First-principles data

gas-phase reaction Ti(OMe)4(C2H4) → Ti(OMe)4 + C2H4 / PBE0-D3(BJ) (remark: a ligand is only loosely held) / d$_{min}$(Ti-C) to the leaving ligand in the reactant: 3.994 Å / longest titanium-carbon distance to the departing ligand in the reactant: 4.063 Å / cumulative Wiberg-Mayer bond order of the leaving ligand to the remaining fragment: 0.00 / sum of Bader atomic charges over the leaving ligand in the reactant: 0.00 e / electronic dissociation energy with fragments kept at their geometries in the reactant: 17 kJ mol⁻¹